Computed values

Formula & Symmetry & System & Theory & Remark & Electron affinity (EA) [eV] \\
\hline
HfO$_2$ & - & thin film exposing the (110) face, thickness ≈ 11 Å, S substituted for the outermost O & HSE06 & - & 3.53 \\
Hg2SeTe & Pmn21 & (100) surface, 6.7 Å film & LAK & - & 4.30 \\
Li2BaSrBi2 & P-3m1 & (11-20) surface, 9.9 Å film & BEEF-vdW & - & 3.00 \\
W$_2$Mo$_3$S$_9$Se & - & 2D form & optB86b-vdW & doubtful & 4.11 \\
Bi2Sb4Se3Te6 & Cm & sheet, 2 layers & r²SCAN+D3(BJ) & doubtful & 4.46 \\
cubic MgCuP(110) surface & F-43m & 4.1 Å thick & LDA & - & 3.44 \\
monoclinic BiSb$_5$SeTe$_8$ & Cm & 2D form, 1L & mBEEF & doubtful & 4.47 \\
rhombohedral RbNaHg$_2$Br$_6$(11-20) surface & R-3 & 14.2 Å thick & PBEsol & doubtful: the cells may differ in a second way, such as a distortion that only some of them made, so their differences needn't come from the stated change & 4.40 \\
orthorhombic Ge$_2$SSe & Pmc2$_1$ & 2D form, layer count 3 & LDA & doubtful & 4.08 \\
cubic Ba$_2$MgSeO$_6$(110) surface & Fm-3m & 8.4 Å thick & SOGGA & - & 4.17 \\
InGaAl3Sb5 & Cm & (010) surface, 8.8 Å film & HSE06 & - & 3.83 \\
(100) Pb₃SSeTe surface & No. 12 & 6.5 Å film & HISS & - & 4.28 \\
monoclinic SrTa$_2$O$_6$(010) surface & C2/m & 5.8 Å thick & HSE06 & - & 1.88 \\
cubic MoO$_2$(311) surface & Fm-3m & 8.9 Å thick & r²SCAN+D3(BJ)-ATM & - & 4.05 \\
monoclinic Pb$_3$CdSeTe$_3$(010) surface & Cm & 8.8 Å thick & HISS & - & 3.87 \\
orthorhombic GeO & Pca2$_1$ & 2D form, layer count 2 & HSEsol & - & 2.73 \\